Computed values

Hf$_6$Zr$_3$GeO$_{20}$ (P$\bar{4}$2m, #111) / DFT-HSE06 / magnetic moment per atom: 0.00 μB/atom
Hf5B2 (Cmmm) / DFT-r2SCAN / magnetic moment per atom: 0.00 μB/atom
Mn$_3$Co$_4$Pd (Amm2, #38) / DFT-r2SCAN / magnetic moment per atom: 2.33 μB/atom
magnesite (MgCO3) (R-3c) / DFT-r2SCAN / magnetic moment per atom: 0.00 μB/atom
TiInC (P3m1) / DFT-r2SCAN / magnetic moment per atom: 0.00 μB/atom
La2Mg3N4 (R-3m) / DFT-r2SCAN / magnetic moment per atom: 0.00 μB/atom
LaSc2NbS6 (R3) / r2SCAN+rVV10 (remark: the magnetic order is undecided) / magnetic moment per atom: 0.01 μB/atom
Ba$_2$AsN$_3$ (Cmcm, #63) / DFT-r2SCAN / magnetic moment per atom: 0.00 μB/atom
Ti$_2$CoPd$_5$ (Cmcm, #63) / DFT-r2SCAN / magnetic moment per atom: 0.10 μB/atom
cubic nickel rhodite / DFT-HSE06 / magnetic moment per atom: 0.00 μB/atom
Nb$_2$VN$_3$ (P$\bar{6}$2m, #189) / DFT-r2SCAN / magnetic moment per atom: 0.00 μB/atom
InSi (Cccm, #66) / DFT-PBEsol / magnetic moment per atom: 0.00 μB/atom
Li$_8$Mn$_3$Sn$_4$O$_{15}$ (C2/m, #12) / r2SCAN+U / magnetic moment per atom: 0.00 μB/atom
strontium carbide-II (C2/c, #15) / r2SCANh / magnetic moment per atom: 0.00 μB/atom
CaPtO3 (Cmcm) / r2SCAN+rVV10 / magnetic moment per atom: 0.00 μB/atom
Zn3Fe2Al4Te12 (I-42m) / DFT-r2SCAN / magnetic moment per atom: 0.00 μB/atom